| Crystal | Symmetry | Case | Method | Theoretical bandgap energy [eV] |
|---|---|---|---|---|
| K2YO6I | Fm-3m | (110) surface, 11.6 Å film | PBEsol | 1.59 |
| YPd2Sb | - | (11-20) surface slab, ca. 11 Å thick, in the ordered crystal's own setting | SG4 | 0.00 |
| ordered IrSbSe0.25S0.75 | No. 146 | - | HSE06 | 2.12 |
| ordered ZnS0.25Se0.5Te0.25(11-20) slab | No. 160 | 10.0 Å thick film | r2SCAN | 2.11 |